Calculated properties

1. epitaxial Al0.25Ga0.75N constrained to the in-plane lattice of its GaN(0001) substrate, Ga atom (bonded to 3 N at 1.95 to 2.00 Å; 1.9 Å from the defect's centre; 4.1 Å into the GaN from the interface at the N face (000-1) of GaN) at an N vacancy (charge 0; spin moment 1 μB; 3.6 Å into the GaN from the interface at the N face (000-1) of GaN) in a stack: PBEsol ΔSCF on HSE06 geometries (remark: atoms' shifts narrowly missed their lab check; one small model of the interface; the alloy is an ordered stand-in) initial-state term of ΔEB(Ga 2p) relative to the same atom in the defect-free model 0.37 eV